DFT results

ZnThSi2(0001) surface in P-3m1 | DFT-r2SCAN | work function 4.69 eV
OsErHoB6(231) surface in Pbam | DFT (LDA) | work function 4.20 eV